Simulation summary

[r²SCAN] triclinic ordered Ag2ZnSn0.5Si0.5O4 in P1, (100) in-plane biaxial strain of -1.6%: energy relative to the unstrained structure = 2.825 meV/atom, average of the two in-plane principal stresses (tension taken as positive) = -1.829 GPa
[PBEsol+DMFT] Ni2Co3 in I4/mmm: highest long-lived on-site d-electron moment in the paramagnetic (PM) phase = 0.812 Bohr magnetons, maximum equal-time d-shell moment = 1.617 Bohr magnetons, quasiparticle mass renormalization = 2.173
[GGA-PBEsol] BaPdS3 in P63/mmc: mean atomic volume = 22.1 Å^3/atom
[BEEF-vdW] tetragonal Mo4WGe3 in I4/mcm (remark: doubtful: it includes the strain energy of another functional's geometry): enthalpy of formation = -0.04 eV atom⁻¹